NiPt3 in R-3m | r2SCAN | free-carrier plasma energy without interband screening: 7.15 eV | smallest principal value of unscreened ħω_p: 4.45 eV | plasmonic quality factor −ε1/ε2 at 633 nm: 0.75 | total solar absorptance of an opaque surface: 24 % | VLT (10 nm film): 19 % | hyperbolic bandwidth: 0.00 eV
Zr3Ti3GeSi2 in P-62m | r2SCAN | free-carrier plasma energy without interband screening: 2.67 eV | smallest principal value of unscreened ħω_p: 1.74 eV | lowest volume plasmon energy Ep: 17.66 eV | plasmonic quality factor −ε1/ε2 at 633 nm: 0.30 | total solar absorptance of an opaque surface: 45 % | VLT (10 nm film): 33 %
LaMg2SnGe in I4mm | r2SCAN | free-carrier plasma energy without interband screening: 4.44 eV | smallest principal value of unscreened ħω_p: 3.42 eV | lowest volume plasmon energy Ep: 13.04 eV | total solar absorptance of an opaque surface: 45 % | VLT (10 nm film): 26 % | hyperbolic bandwidth: 0.00 eV
Mn3Ga in P4mm | r2SCAN | free-carrier plasma energy without interband screening: 2.98 eV | smallest principal value of unscreened ħω_p: 2.53 eV | lowest volume plasmon energy Ep: 16.51 eV | plasmonic quality factor −ε1/ε2 at 633 nm: 0.07 | total solar absorptance of an opaque surface: 40 % | VLT (10 nm film): 24 %
PdInGa2 in Cmcm | r2SCAN | free-carrier plasma energy without interband screening: 5.91 eV | smallest principal value of unscreened ħω_p: 5.53 eV | lowest volume plasmon energy Ep: 13.63 eV | plasmonic quality factor −ε1/ε2 at 633 nm: 0.52 | total solar absorptance of an opaque surface: 28 % | VLT (10 nm film): 12 %
ScZn2Al in P4/mmm | r2SCAN | free-carrier plasma energy without interband screening: 6.26 eV | smallest principal value of unscreened ħω_p: 6.01 eV | lowest volume plasmon energy Ep: 14.17 eV | plasmonic quality factor −ε1/ε2 at 633 nm: 0.16 | total solar absorptance of an opaque surface: 37 % | VLT (10 nm film): 28 %
Ni2PtAl3 in P-3m1 | r2SCAN | free-carrier plasma energy without interband screening: 6.68 eV | smallest principal value of unscreened ħω_p: 6.57 eV | lowest volume plasmon energy Ep: 19.92 eV | total solar absorptance of an opaque surface: 36 % | VLT (10 nm film): 43 % | hyperbolic bandwidth: 0.00 eV
Ti4RhPd3 in P4/mmm | r2SCAN | free-carrier plasma energy without interband screening: 4.19 eV | smallest principal value of unscreened ħω_p: 3.38 eV | lowest volume plasmon energy Ep: 11.11 eV | plasmonic quality factor −ε1/ε2 at 633 nm: 0.28 | total solar absorptance of an opaque surface: 38 % | VLT (10 nm film): 29 %